{"formula": "the reaction Al(N(CH3)2)2(EtCp)* → Al(N(CH3)2)(EtCp)* + N(CH3)2* on Al-terminated NiAl(100)", "xc": "RPBE//rev-vdW-DF2", "transition-state energy referenced to the vapour-phase reactant [eV]": -0.97}
{"formula": "SiH₃N(CH₃)₂* → N(CH₃)₂* + SiH₃* step on Si-terminated tetragonal-phase MoSi₂(112) at a (CH₃)₃CN pre-coverage of 2.4 nm⁻²", "case": "simulation cell of 1.65 nm² in the surface plane", "xc": "RPBE//rev-vdW-DF2", "remark": "DFT didn't follow the whole path", "transition-state energy referenced to the vapour-phase reactant [eV]": 2.47}
{"formula": "reaction Ir(EtCp)(chd)* → Ir(cyclo[C(CHCH3)CHCHCHCH])(chd)* + H* on Ir(211) precovered with 7.7 CO per nm²", "case": "1.82 nm² cell, chd: 1,3-cyclohexadiene", "xc": "RPBE//rev-vdW-DF2", "remark": "the barrier may be far too high, as the path may not begin at the reactant's lowest pose", "transition-state energy referenced to the vapour-phase reactant [eV]": 4.98}
{"formula": "reaction Co(EtCp)2* → Co(EtCp)* + (EtCp)* on Si-terminated CoSi2(111) precovered with 5.4 Cl per nm²", "case": "simulation cell of 1.49 nm² in the surface plane", "xc": "RPBE//rev-vdW-DF2", "remark": "the saddle has no imaginary mode on a rigid slab; any barrier to entering the layer is left out; DFT didn't follow the whole path; the saddle is mainly another motion than the bond's breaking", "transition-state energy referenced to the vapour-phase reactant [eV]": 2.10}
{"formula": "the reaction (CH3)2NNH2* → CH3N(CH2)NH2* + H* on Mo(110) precovered with 1.7 C6H6 per nm²", "case": "1.75 nm² cell", "xc": "optB88-vdW//rev-vdW-DF2", "remark": "the same calculation in rev-vdW-DF2 missed its lab check on clean surfaces' barriers; any barrier to entering the layer is left out", "transition-state energy referenced to the vapour-phase reactant [eV]": -0.96}
{"formula": "SiH₂Cl₂(a) → SiHCl₂(a) + H(a) on Si-terminated t-WSi₂(112) predosed to a coverage of 14.5 O atoms/nm²", "case": "simulation cell of 1.24 nm² in the surface plane", "xc": "rev-vdW-DF2", "remark": "this method missed its lab check on clean surfaces' barriers; the layer has a lower arrangement that the search missed; the barrier may be too high, as the path starts above the reactants' lowest state; the surface itself rearranges; the layer rearranges into a higher form than its reference, and a lower one may exist; may include a further rebuilding of the surface", "transition-state energy referenced to the vapour-phase reactant [eV]": 2.15, "TS energy shift, covered minus clean surface, gas-referenced [eV]": 2.28}
{"formula": "SiI₃N(CH₃)₂* decomposition to N(CH₃)₂* and SiI₃* over the Si-terminated (210) facet of HfSi (lattice parameters ordered b < c < a)", "xc": "rev-vdW-DF2", "remark": "this method missed its lab check; it probably has a faster way to split; only an estimate, as no saddle converged", "transition-state energy referenced to the vapour-phase reactant [eV]": -2.34}
{"formula": "splitting of surface-bound Si₂H₆ into adsorbed SiH₃SiH₂ and one hydrogen adatom on the silicon-terminated (101̄2) face of NbSi₂ precovered with 6.5 bromine atoms per square nanometer", "case": "simulation cell of 1.53 nm² in the surface plane", "xc": "RPBE//rev-vdW-DF2", "remark": "the saddle has no imaginary mode on a rigid slab; the surface itself rearranges; any barrier to entering the layer is left out; DFT didn't follow the whole path", "transition-state energy referenced to the vapour-phase reactant [eV]": 1.34}
{"formula": "the reaction RhCl(CO)2* → Rh(CO)2* + Cl* on Al/Rh-terminated RhAl(110) precovered with 15.8 Rh per nm²", "case": "1.01 nm² cell", "xc": "r2SCAN+rVV10//rev-vdW-DF2", "remark": "the same calculation in rev-vdW-DF2 missed its lab check on clean surfaces' barriers", "transition-state energy referenced to the vapour-phase reactant [eV]": -4.50}
{"formula": "reaction Rh(MeCp)(chd)* → Rh(cyclo[C(CH2)CHCHCHCH])(chd)* + H* on Rh(211) precovered with 11.2 H per nm²", "case": "1.78 nm² cell, chd: 1,3-cyclohexadiene", "xc": "rev-vdW-DF2", "remark": "this method missed its lab check on clean surfaces' barriers; the saddle has no imaginary mode on a rigid slab", "transition-state energy referenced to the vapour-phase reactant [eV]": -1.64, "TS energy shift, covered minus clean surface, gas-referenced [eV]": 1.04}
{"formula": "splitting of surface-bound AlI₃ into surface-bound AlI₂ and I on the Al/Ir-terminated (110) face of IrAl already carrying 7.8 adsorbed chlorine atoms per square nanometer", "case": "simulation cell of 1.02 nm² in the surface plane", "xc": "rev-vdW-DF2", "remark": "this method missed its lab check on clean surfaces' barriers; the barrier may be too high, as the path starts above the reactants' lowest state; any barrier to entering the layer is left out; the saddle is mainly another motion than the bond's breaking", "transition-state energy referenced to the vapour-phase reactant [eV]": -0.25}
{"formula": "reaction HCHO* → CH₂* + O* on Ru(0001) precovered with 1.3 DMPD per nm²", "case": "1.59 nm² cell, dmpd: 2,4-dimethylpentadienyl", "xc": "RPBE//rev-vdW-DF2", "remark": "any barrier to entering the layer is left out", "transition-state energy referenced to the vapour-phase reactant [eV]": 0.47}
{"formula": "the reaction TaF5* → TaF4* + F* on Si-terminated TaSi2(10-12) precovered with 15.7 Si per nm²", "case": "1.53 nm² cell", "xc": "optB88-vdW//rev-vdW-DF2", "remark": "the same calculation in rev-vdW-DF2 missed its lab check on clean surfaces' barriers; the layer has a lower arrangement that the search missed; the surface itself rearranges; the layer is metastable; the top lies below the separated reactants or products", "transition-state energy referenced to the vapour-phase reactant [eV]": -1.11, "TS energy shift, covered minus clean surface, gas-referenced [eV]": -0.71}
{"formula": "Si₃H₈(ads) → SiH₃SiH₂(ads) + SiH₃(ads) on Si-terminated TiSi₂(111) (C54 phase) precovered with 10.3×10¹⁴ CH₃ per cm²", "case": "simulation cell of 1.36 nm² in the surface plane", "xc": "RPBE//rev-vdW-DF2", "remark": "the layer has a lower arrangement that the search missed; the surface itself rearranges; may include a further rebuilding of the surface; only an estimate, as no saddle converged", "transition-state energy referenced to the vapour-phase reactant [eV]": 3.60}
{"formula": "splitting of surface-bound SiHCl₃ into adsorbed SiHCl₂ and one chlorine adatom on the silicon-terminated (110) face of Mo₃Si precovered with 14.8 fluorine atoms per square nanometer", "case": "simulation cell of 1.35 nm² in the surface plane", "xc": "r2SCAN+rVV10//rev-vdW-DF2", "remark": "the same calculation in rev-vdW-DF2 missed its lab check on clean surfaces' barriers; the layer has a lower arrangement that the search missed; the barrier may be too high, as the path starts above the reactants' lowest state; the surface itself rearranges; counts from the reactant's rearranged layer; the top may be too high, as its layer is in a higher form than the reactant's; may include a further rebuilding of the surface; a lower path may have been missed", "transition-state energy referenced to the vapour-phase reactant [eV]": 3.00}
{"formula": "elementary step SiHCl₃* → SiHCl₂* + Cl* on CoSi(100) (Co/Si termination) precovered with 1.9 cyclopentadienyl (Cp) per nm²", "case": "simulation cell of 1.56 nm² in the surface plane", "xc": "optB88-vdW//rev-vdW-DF2", "remark": "the same calculation in rev-vdW-DF2 missed its lab check on clean surfaces' barriers; any barrier to entering the layer is left out; DFT didn't follow the whole path", "transition-state energy referenced to the vapour-phase reactant [eV]": -0.47}